First-principles data

a normal Si-O bond in the near-interface region of SiO2 on GaN(1-100) (1.3 Å into the amorphous SiO2 from interface 1, total charge 0, reaction: among the atoms of Si-O + a free H atom, a step that forms O-H) was studied in HISS (remark: one path at one site in one model; a more direct path may be much lower; not checked against measurements), where its TS energy vs. the neutral site alone plus a free H atom equals 1.52 eV.